First-principles data

CdZn2Se2Te (P3m1)
functional: HSE06
volume per atom: 26.9 Å^3/atom